Crystal & Case & Functional & Remark & Result \\
\hline
hydroxylated monoclinic ZrO2(-111), with 4.5 bridging OH per nm² & inhibitor layer of butylphosphonic acid (bound by BuPO3H2 + OH* → PC4H10O3* + H2O), 1.33 nm² cell & HSE06-D3(BJ)//r2SCAN+rVV10 & r2SCAN+rVV10 missed its lab check on layers' densities and losses & saturation coverage, until sites run out or further molecules gain over 1.0 eV less than the first 4.5 molecules per nm² \\
model native oxide of Cu: Cu$_{2}$O(100), bridging OH coverage 5.6 per nm² & inhibitor layer of acetylacetone (enol) (bound by Hacac + OH* → C5H7O2* + H2O), A = 1.43 nm² per cell & HSE06-D3(BJ)//r2SCAN+rVV10 & r2SCAN+rVV10 missed its lab check on layers' densities and losses & saturation coverage, until sites run out or further molecules gain over 0.5 eV less than the first 2.8 molecules per nm² \\
O-precovered W(110) (θ = 0.5 ML, threefold hollows, 2×1 structure) & inhibitor layer of (dimethylamino)trimethylsilane (bound by SiMe3(NMe2) → SiC3H9* + C2H6N*), A = 1.70 nm² per cell & RPBE//r2SCAN+rVV10 & r2SCAN+rVV10 missed its lab check on layers' densities and losses; sensitive to the site & saturation coverage, until sites run out or further molecules gain over 0.8 eV less than the first 1.2 molecules per nm² \\
Mo(110), with half a layer of O in threefold hollows (2×1) & inhibitor layer of butanethiol (bound by BuSH → C4H9S* + ½ H2), 1.82 nm² cell & optB88-vdW//r2SCAN+rVV10 & r2SCAN+rVV10 missed its lab check on layers' densities and losses & saturation coverage, until sites run out or further molecules gain over 1.3 eV less than the first 5.0 molecules per nm² \\
model SiOCH: methylated a-SiO$_{2}$, 2.8 Si-CH$_{3}$ nm⁻², 1.4 OH nm⁻² & inhibitor layer of hexamethyldisilazane (bound by SiMe3(NHSiMe3) + H* → SiC3H9* + SiC3H11N), A = 1.45 nm² per cell & HSE06-D3(BJ)//r2SCAN+rVV10 & r2SCAN+rVV10 missed its lab check on layers' densities and losses; another form might fill its gaps; one patch of a glass that a learned potential made; the slab may have a lower form & saturation coverage, until sites run out or further molecules gain over 0.5 eV less than the first 0.7 molecules per nm² \\
clean Co(0001) & inhibitor layer of ethanol (bound by EtOH → C2H5O* + ½ H2), A = 1.47 nm² per cell & optB88-vdW//r2SCAN+rVV10 & r2SCAN+rVV10 missed its lab check on layers' densities and losses & saturation coverage, until sites run out or further molecules gain over 0.5 eV less than the first 5.4 molecules per nm² \\
amorphous HfO$_{2}$ with 6.7×10¹⁴ OH/cm² & inhibitor layer of pyridine (bound by pyridine → pyridine*), A = 1.19 nm² per cell & HSE06-D3(BJ)//r2SCAN+rVV10 & r2SCAN+rVV10 missed its lab check on layers' densities and losses; one more molecule would fit; one patch of a glass that a learned potential made; this layer may not form & saturation coverage, until sites run out or further molecules gain over 0.5 eV less than the first 0.8 molecules per nm² \\
amorphous Al2O3 with 7.2 OH per nm² & inhibitor layer of trichloro(propyl)silane (bound by Si(nPr)Cl3 + H* → SiC3H7Cl2* + HCl), 1.11 nm² cell & r2SCAN+rVV10 & this method missed its lab check on layers' densities and losses; one patch of a glass that a learned potential made; the slab has a lower form & saturation coverage, until sites run out or further molecules gain over 0.8 eV less than the first 2.7 molecules per nm² \\